Simulation summary

Compound, Symmetry, System, Theory, Remark, Result
HfPtSi, "P-62m, No. 189", at the lattice parameters of TiPtSi, GGA-PBEsol, -, shear modulus (Hill average) 127.8 GPa; Young's modulus (Hill average) 334.7 GPa; elastic constant C11 448.5 GPa; elastic constant C12 213.6 GPa; elastic constant C13 223.1 GPa; elastic constant C33 416.0 GPa
Ru2CoPt4Al, "P4/mmm, No. 123", -, PET-OMat-S (machine-learned potential), not the ground state, shear modulus (Hill average) 100.4 GPa; Young's modulus (Hill average) 261.4 GPa; elastic constant C11 309.5 GPa; elastic constant C12 196.6 GPa; elastic constant C13 162.1 GPa; elastic constant C33 325.3 GPa
CoPd3, "P4/nmm, No. 129", at the lattice parameters of CoNi3, PET-OMat-S (machine-learned potential), -, shear modulus (Hill average) 183.2 GPa; Young's modulus (Hill average) 502.3 GPa; elastic constant C11 1005 GPa; elastic constant C12 370.8 GPa; elastic constant C13 579.9 GPa; elastic constant C33 773.1 GPa
HfFe2Ge, Fm-3m, -, vdW-DF, "doubtful: differences from other cells or methods may come from unequal k-meshes, smearings or other settings", shear modulus (Hill average) 118.1 GPa; Young's modulus (Hill average) 300.1 GPa; elastic constant C11 350.3 GPa; elastic constant C12 152.4 GPa; elastic constant C44 132.8 GPa